DFT results

With r2SCAN meta-GGA, we obtain for trigonal SrAl2Si2 (P-3m1, no. 164) a volume of 23 Å³/atom.
Calculations on tetragonal SnSi3 (P-4m2, no. 115) with HSE06 hybrid DFT yield a computed band gap of 0.7 eV.
Calculations on cubic Ga4SbAs3 (P-43m, no. 215) with DFT (PBE) yield an energy of mixing from GaSb and GaAs in the F-43m structure of 22.49 meV/atom.
With EAM (force field), we obtain for L1₁-ordered PtCu ([0001] axis strained uniaxially by +3%) a lowest optical phonon at the zone centre (negative if imaginary) of 82.51 cm⁻¹.